| Compound | Case | Functional | Remark | Result |
|---|---|---|---|---|
| H-terminated Si(100)-(2×1), one H per dimer atom | etch step F2(g) → F (on a further Si and a further Si) + F (on the site's own Si), with the surface's Si-Si parted (the first reaction of F2 near the Si-Si dimer bond of (*Ge)(*Si)(*SiH)SiH; Ge in place of one of the site's Si neighbours), 1.18 nm² slab cell | RPBE//r2SCAN+rVV10 | not checked against measurements | adsorption energy of the unreacted molecule (negative = exothermic) 0.00 eV; ΔE from the separated reactants to the product -5.06 eV |
| the aqueous equilibrium [Ti(OH)4(H2O)2] + C6H6O3 ⇌ [Ti(C6H5O3)(OH)3(H2O)] + 2 H2O | ligand, in any protonation state: maltolate | ωB97M-V/SMD//B3LYP-D4 with 12 explicit outer waters | not checked against measurements, and ωB97M-V/SMD's mean absolute error on binding constants is 1.8 log units | base-10 logarithm of the equilibrium constant at 25 °C 11.5; standard free energy of reaction (ΔG°_r, 25 °C) -65.7 kJ/mol |